{"compound": "the gas-phase ion-pair formation e⁻ + CrCpF → CrCp⁺ + F⁻ + e⁻", "method": "CCSD(T)//ωB97X-D3(BJ)", "remark": "not checked against measurements", "0 K thermochemical threshold energy [eV]": 8.71}
{"compound": "gas-phase dissociative electron attachment e⁻ + SbCl2(NEt2) → SbCl(NEt2) + Cl⁻", "method": "CCSD(T)//ωB97X-D3(BJ)", "remark": "not checked against measurements", "0 K thermochemical threshold energy [eV]": -0.03}
{"compound": "Cl⁻ + ZrCl2(NiPr2)⁺ (rearranged) ion-pair channel of gas-phase ZrCl3(NiPr2) under electron impact", "method": "B2GP-PLYP-D3(BJ)//ωB97X-D3(BJ)", "remark": "not checked against measurements", "0 K thermochemical threshold energy [eV]": 7.87}
{"compound": "gas-phase dissociative ionization e⁻ + ZrH(iPr)3 → ZrH(iPr)2⁺ (rearranged) + iPr + 2 e⁻", "method": "ωB97M-V//ωB97X-D3(BJ)", "remark": "not checked against measurements", "0 K thermochemical threshold energy [eV]": 7.95}
{"compound": "gas-phase dissociative electron attachment e⁻ + Co(vtms)(CO)2(NO) → Co(vtms)(CO)2⁻ + NO", "system": "vtms: vinyltrimethylsilane", "method": "ωB97M-V//ωB97X-D3(BJ)", "remark": "not checked against measurements; the double hybrid and the other functionals disagree; spin-contaminated", "0 K thermochemical threshold energy [eV]": -0.21}
{"compound": "the gas-phase ion-pair formation e⁻ + WCl5(NEt2) → WCl4(NEt2)⁺ + Cl⁻ + e⁻", "method": "r2SCAN-D4//ωB97X-D3(BJ)", "remark": "not checked against measurements", "0 K thermochemical threshold energy [eV]": 6.25}
{"compound": "the gas-phase ion-pair formation e⁻ + Cu(thd)2 → Cu(thd)⁺ + thd⁻ + e⁻", "system": "thd: 2,2,6,6-tetramethyl-3,5-heptanedionato", "method": "PBE0-D3(BJ)//ωB97X-D3(BJ)", "remark": "not checked against measurements", "0 K thermochemical threshold energy [eV]": 7.82}
{"compound": "gas-phase dissociative ionization e⁻ + Nb(NMe2) → Nb + NMe2⁺ (rearranged) + 2 e⁻", "method": "ωB97M-V//ωB97X-D3(BJ)", "remark": "not checked against measurements", "0 K thermochemical threshold energy [eV]": 9.10}
{"compound": "gas-phase dissociative ionization of the Mo(CO)5–pyridine complex to the pyridine radical cation, neutral Mo(CO)5 and 2 electrons", "system": "py: pyridine", "method": "PBE0-D3(BJ)//ωB97X-D3(BJ)", "remark": "not checked against measurements", "0 K thermochemical threshold energy [eV]": 10.35}
{"compound": "the gas-phase ion-pair formation e⁻ + W(PF3)4 → W(PF3)3⁺ + PF3⁻ + e⁻", "method": "r2SCAN-D4//ωB97X-D3(BJ)", "remark": "not checked against measurements", "0 K thermochemical threshold energy [eV]": 10.20}
{"compound": "the gas-phase dissociative ionization e⁻ + NbCl5(NMe3) → NbCl5⁺ + NMe3 + 2 e⁻", "method": "ωB97M-V//ωB97X-D3(BJ)", "remark": "not checked against measurements", "0 K thermochemical threshold energy [eV]": 11.17}
{"compound": "gas-phase dissociative ionization e⁻ + AsMe2(OtBu) → AsMe(OtBu)⁺ + CH3 + 2 e⁻", "method": "r2SCAN-D4//ωB97X-D3(BJ)", "remark": "not checked against measurements", "0 K thermochemical threshold energy [eV]": 9.47}
{"compound": "gas-phase dissociative ionization e⁻ + Mo(NCMe)2 → Mo(NCMe) + MeCN⁺ + 2 e⁻", "system": "NCMe: acetonitrile", "method": "r2SCAN-D4//ωB97X-D3(BJ)", "remark": "not checked against measurements", "0 K thermochemical threshold energy [eV]": 13.58}
{"compound": "gas-phase dissociative ionization e⁻ + MoEtCl4 → MoEtCl3 + Cl⁺ + 2 e⁻", "method": "CCSD(T)//ωB97X-D3(BJ)", "remark": "not checked against measurements; some of this molecule's thresholds have a large triples correction", "0 K thermochemical threshold energy [eV]": 15.10}
{"compound": "gas-phase dissociative electron attachment e⁻ + NbCl4(OSiMe3) → NbCl3(OSiMe3)⁻ + Cl", "method": "B2GP-PLYP-D3(BJ)//ωB97X-D3(BJ)", "remark": "not checked against measurements", "0 K thermochemical threshold energy [eV]": 1.48}
{"compound": "gas-phase dissociative ionization e⁻ + MnCp(CO)(OH2) → MnCp(CO)⁺ + H2O + 2 e⁻", "method": "r2SCAN-D4//ωB97X-D3(BJ)", "remark": "not checked against measurements; a ground state's spin is unsure", "0 K thermochemical threshold energy [eV]": 6.66}
{"compound": "gas-phase dissociative ionization e⁻ + Co(NH2)(iPr-amd) → Co(iPr-amd) + NH2⁺ + 2 e⁻", "system": "iPr-amd: N,N'-diisopropylacetamidinato", "method": "r2SCAN-D4//ωB97X-D3(BJ)", "remark": "not checked against measurements", "0 K thermochemical threshold energy [eV]": 14.70}
{"compound": "gas-phase dissociative ionization e⁻ + As(NEtMe)2(OH) → As(NEtMe)2⁺ + OH + 2 e⁻", "method": "PBE0-D3(BJ)//ωB97X-D3(BJ)", "remark": "not checked against measurements", "0 K thermochemical threshold energy [eV]": 9.23}
{"compound": "gas-phase dissociative ionization e⁻ + SbH(iPr)2 → SbH(iPr)⁺ (rearranged) + iPr + 2 e⁻", "method": "PBE0-D3(BJ)//ωB97X-D3(BJ)", "remark": "not checked against measurements", "0 K thermochemical threshold energy [eV]": 9.66}
{"compound": "gas-phase dissociative electron attachment e⁻ + AlCl3(py) → AlCl2(py)⁻ (as loosely held pieces) + Cl", "system": "py: pyridine", "method": "CCSD(T)//ωB97X-D3(BJ)", "remark": "not checked against measurements; a ground state's spin is unsure", "0 K thermochemical threshold energy [eV]": 3.98}
{"compound": "the gas-phase ion-pair formation e⁻ + Te(NEt2)(OH) → Te(OH)⁻ + NEt2⁺ (rearranged) + e⁻", "method": "ωB97M-V//ωB97X-D3(BJ)", "remark": "not checked against measurements", "0 K thermochemical threshold energy [eV]": 5.24}
{"compound": "gas-phase dissociative ionization e⁻ + NbF5(NMe3) → NbF4(NMe3)⁺ + F + 2 e⁻", "method": "ωB97M-V//ωB97X-D3(BJ)", "remark": "not checked against measurements", "0 K thermochemical threshold energy [eV]": 12.23}
{"compound": "electron ionization of gaseous Co(CO)2(NO)(NH3) with neutral loss of Co(CO)2(NO) to leave NH3⁺ and 2 free electrons", "method": "CCSD(T)//ωB97X-D3(BJ)", "remark": "not checked against measurements; some of this molecule's thresholds have a large triples correction", "0 K thermochemical threshold energy [eV]": 11.28}
{"compound": "the gas-phase dissociative ionization e⁻ + PMe2(OSiMe3) → PMe2⁺ + OSiMe3 + 2 e⁻", "method": "CCSD(T)//ωB97X-D3(BJ)", "remark": "not checked against measurements", "0 K thermochemical threshold energy [eV]": 12.31}
{"compound": "gas-phase ion-pair formation e⁻ + P(SiMe3)Cl2 → PCl2⁻ + SiMe3⁺ + e⁻", "method": "PBE0-D3(BJ)//ωB97X-D3(BJ)", "remark": "not checked against measurements", "0 K thermochemical threshold energy [eV]": 7.57}
{"compound": "fragmentation of an isolated ZrF4(AsH3) molecule into ZrF4⁻ and AsH3 upon electron attachment", "method": "CCSD(T)//ωB97X-D3(BJ)", "remark": "not checked against measurements", "0 K thermochemical threshold energy [eV]": -0.26}
{"compound": "the gas-phase dissociative electron attachment e⁻ + BBr3(NHMe2) → BBr2(NHMe2) + Br⁻", "method": "ωB97M-V//ωB97X-D3(BJ)", "remark": "not checked against measurements", "0 K thermochemical threshold energy [eV]": 0.94}
{"compound": "gas-phase dissociative ionization e⁻ + Cr(CO)4(NMe3) → Cr(CO)3(NMe3) + CO⁺ + 2 e⁻", "method": "B2GP-PLYP-D3(BJ)//ωB97X-D3(BJ)", "remark": "not checked against measurements", "0 K thermochemical threshold energy [eV]": 15.59}
{"compound": "gas-phase dissociative electron attachment e⁻ + ZnH(OSiMe3) → Zn(OSiMe3) + H⁻", "method": "CCSD(T)//ωB97X-D3(BJ)", "remark": "not checked against measurements", "0 K thermochemical threshold energy [eV]": 2.78}
{"compound": "gas-phase dissociative ionization e⁻ + Hf(NMe2)3(SMe) → Hf(NMe2)2(SMe) + NMe2⁺ (rearranged) + 2 e⁻", "method": "ωB97M-V//ωB97X-D3(BJ)", "remark": "not checked against measurements", "0 K thermochemical threshold energy [eV]": 9.99}
{"compound": "gas-phase dissociative ionization e⁻ + CrCp(OH) → Cr(OH)⁺ + Cp + 2 e⁻", "method": "CCSD(T)//ωB97X-D3(BJ)", "remark": "not checked against measurements", "0 K thermochemical threshold energy [eV]": 11.12}
{"compound": "gas-phase dissociative ionization e⁻ + CrO2(OH)(OtBu) → CrO2(OH)⁺ + OtBu + 2 e⁻", "method": "r2SCAN-D4//ωB97X-D3(BJ)", "remark": "not checked against measurements", "0 K thermochemical threshold energy [eV]": 13.49}